DFT results

crystal; symmetry; system; theory; remark; result
zinc-blende GaAs; F-43m; Sn on Ga's site next to a vacancy of Ga, charge -1, spin 1/2, about C1 symmetry, nucleus: Sn with 4 As at 2.58 to 2.61 Å, part of the defect, 4.6 Å from the atom with the most spin; PBEsol on HSE06 geometries; "probably depends on the cell's size; sensitive to the k-mesh; rough, as it's sensitive to the k-mesh; the isotropic part lacks core polarization"; "isotropic ¹¹⁹Sn hyperfine coupling a 0.67 MHz; axial ¹¹⁹Sn hyperfine coupling b (A∥ = a + 2b) -1.53 MHz"
H2S-covered zinc-blende ZnS(110) (one molecule per topmost Zn, degree of dissociation into SH and H equal to 1/3); -; band of the S-H stretch of hydrogen-bonded SH2 bonded to Zn (one mode per cell) at the reacting site before the step S-H* + SiMe3(NMe2) → S-SiMe3* + HNMe2, 1.2 nm² surface cell; rev-vdW-DF2; -; harmonic wavenumber 2151 cm-1